Calculated properties

gaseous TaCl4(OH), name: tetrachloro(hydroxo)tantalum by binary-encounter-Bethe (BEB) theory on G0W0 levels//ωB97X-D3(BJ) (remark: not checked against measurements) => k_ion (Maxwellian electrons, k_BT = 2 eV) 3.2e-16 m³/s, k_ion (Maxwellian electrons, k_BT = 3 eV) 3.2e-15 m³/s, k_ion (Maxwellian electrons, k_BT = 5 eV) 2.4e-14 m³/s, k_ion (Maxwellian electrons, k_BT = 10 eV) 1.3e-13 m³/s
amorphous oxide of In and Zn in the atomic ratio 1:3, O atom (bonded to 4 Zn; 2.88 Å from the defect) at interstitial H (charge -1; as H on metal; nearest metals Zn at 1.7 Å, In at 1.9 Å, Zn at 2.2 Å, In at 2.5 Å and Zn at 2.9 Å) by r2SCAN meta-GGA (remark: such values missed their lab check; a learned potential made the glass; usually not the lowest form at this charge) => ¹⁷O C_Q -2.60 MHz, η_Q 0.79
clean Rh(111), band of the symmetric Rh-O stretch of O bonded to C and three Rh (mixed with the skeletal bend at Rh bonded to O and 9 Rh; one mode per cell) at the reacting site before the step OMe* + H* → MeOH (earlier: MeOH dissociates at a bond to H), cell area 1.0 nm² by r²SCAN+rVV10 (remark: such values missed their lab check in r2SCAN+rVV10) => harmonic frequency ω 331 cm⁻¹, harmonic wavenumber ν̃ of the deuterated analogue (D instead of H) 316 cm⁻¹
clean Co(0001), C atom (in C2H5Zn; bonded to 3 H and C) of the adsorbed product of the step ZnEt2 → ZnEt* + Et*, adsorbate coverage of 1.19 per nm² by r²SCAN+rVV10 (remark: the product may have lower forms) => smallest bonded C–H distance 1.09 Å, longest C-H bond distance 1.10 Å, C–C bond length 1.53 Å, z − z(top heavy atom of the adsorbate-free surface) 4.2 Å
the reaction Hf(CpH)(NH2)Cl2* → Hf(CpH)(NH2)Cl* + Cl* on Hf/N-terminated HfN(100) by harmonic transition-state theory on RPBE//rev-vdW-DF2 => lg(k_fwd/s⁻¹) at 200 °C 10.2, lg(k_fwd/s⁻¹) at 300 °C 10.7, lg(k_fwd/s⁻¹) at 400 °C 11.0, base-10 logarithm of the per-site reverse rate constant in s⁻¹ at 300 °C and unit coverages 7.3
NbN (P6̄m2, hexagonal), vacancy-assisted iridium migration, occupying the N lattice site, associated with a missing N atom by r2SCAN meta-GGA => Bader atomic charge of iridium in the transition-state configuration -1.62 e, μ(Ir) at the transition state 0 μB, saddle-point relaxation volume 19.4 Å³, minimum Ir-N distance at the transition state 2.26 Å, minimum Ir-Nb distance at the transition state 2.31 Å
(0001) surface of β-Si₃N₄ covered with OH (6.0 nm⁻²) and NH (6.0 nm⁻²), reaction O-H* + InMe3 → O-InMe2* + CH4 (first ligand exchange), 1.50 nm² supercell by transition-state theory on r²SCAN+rVV10 (remark: this method missed its lab check on barriers) => log10 of the number of barrier crossings per second per free site from the gas at 1 Torr and 100 °C 4.2, log10 of the number of barrier crossings per second per free site from the gas at 1 Torr and 200 °C 3.6, log10 of the number of barrier crossings per second per free site from the gas at 1 Torr and 300 °C 3.2, log10 of the number of barrier crossings per second per free site from the gas at 1 Torr and 400 °C 2.9, base-10 logarithm of the forward reaction rate constant (s⁻¹) from the adsorbed complex at 100 °C 6.6, base-10 logarithm of the forward reaction rate constant (s⁻¹) from the adsorbed complex at 200 °C 8.1
polar o-HfO₂ with 12.5% of the cations replaced by Sc and 3.12% of the O sites left vacant as compensation, (111) film with ε_xx = ε_yy = 0% in the film plane, one Hf₂₈Sc₄O₆₂ SQS supercell, all polar units switched together via the tetragonal phase by r²SCAN+rVV10 (remark: not checked against measurements; the tetragonal structure is distorted) => transition-state energy for polarization switching, relative to the initial polar state 51.0 meV per formula unit, relative energy of the reversed state (initial state = 0, dopants not redistributed) 24.0 meV per formula unit, ferroelectric polarization P_s along c, half of the total reversal 2P_s 43.1 μC cm⁻², spontaneous polarisation normal to the film surface, P_s,⊥ 25.1 μC cm⁻²
clean Nb(110), surface Nb atom (bonded to 10 Nb, and to Cl of the adsorbate; level with the adsorbate-free surface's top heavy atom; one of 7 alike) beside the adsorbed product of the step MoCl5 → MoCl4* + Cl*, adsorbate coverage of 0.81 per nm² by r²SCAN on r²SCAN+rVV10 geometries (remark: the product may have lower forms) => Bader charge on Nb in the ground state 0.04 e, Bader charge of Nb with the core hole (hole charge included) -0.49 e, initial-state Nb 3d5/2 CLS range over like atoms (max − min) 0.12 eV
amorphous indium gallium zinc oxide with an atomic ratio of In:Ga:Zn = 5:1:6, Zn atom (bonded to 4 O; 2.30 Å from the defect) at an O vacancy with one H 3.3 Å away (charge -1; as H on metal; the missing O was bonded to 2 In and 2 Zn; the metals nearest to the vacant site are In at 1.6 Å, Zn at 1.8 Å, Zn at 2.0 Å, Zn at 2.3 Å and Zn at 3.6 Å) by r2SCAN meta-GGA (remark: not checked against measurements; a learned potential made the glass; it may ionize in a larger cell; metals trap two of the electrons, and in HSE06 such forms are almost never as stable as charge +1; without the cell's charged background, about 0.2 eV higher per unit of positive charge; with the core hole its sign may differ) => initial-state Zn 1s core-level shift (CLS) from the mean Zn binding energy in the defect-free film 0.27 eV, defect-induced initial-state shift in the Zn 1s binding energy of the same atom 0.04 eV
4H-SiC, vanadium dopant on a silicon site, ground-state structure at each charge state q by DD-r²SCAN (remark: its two charges lie on unlike sites or axes; not checked against measurements) => (+/0) defect level above the top of the valence band 1.21 eV, pressure coefficient of the (+1/0) transition level relative to the valence band maximum 11 meV/GPa, pressure derivative of the (+1/0) level depth below the conduction-band minimum -8 meV/GPa
C_O-F complex near the a-SiO₂/a-InGaZnO₄ interface, 5.4 Å from interface 1 on the amorphous InGaZnO₄ side by HISS (remark: one site in one model; includes a wider rearrangement of the stack; an unsure charge correction; not checked against measurements) => E_b(F) at constant q = +3 (vs. free F atom, E_b > 0 means bound) 6.30 eV, F binding energy with E_F at the conduction band edge of a-InGaZnO₄ (free-atom reference, positive = bound) 5.24 eV